DFT results

HSE06 on r2SCAN+rVV10 geometries predicts that GaN (wurtzite), In content 8.33% of cation sites ((0001) film with ε_xx = ε_yy = +3% in the film plane, one Ga44In4N48 SQS supercell, all dipoles reversed together via the layered hexagonal structure) (remark: not checked against measurements) has an activation barrier for ferroelectric switching of 434.0 meV per formula unit.